## Ir2 Sn2 Zn1 (space group C2/m, monoclinic)
r²SCAN+SOC results
density of electronic states g(E) within roughly 0.4 eV on either side of the Fermi level: 0.399 states/eV per atom

## Ti2NiAl8 (space group P4/mmm)
LDA results
density of electronic states g(E) within roughly 0.4 eV on either side of the Fermi level: 0.481 states/eV per atom

## Cr3 Sb8 W1 (space group P422, tetragonal)
HSE06 results
density of electronic states g(E) within roughly 0.4 eV on either side of the Fermi level: 0.410 states/eV per atom
spin polarization near the Fermi level: 19.60 %
highest spin moment of any atom: 4.153 μB

## C2 Si1 Ti2 V1 (space group P63mc, hexagonal)
HSE06 results
density of electronic states g(E) within roughly 0.4 eV on either side of the Fermi level: 0.315 states/eV per atom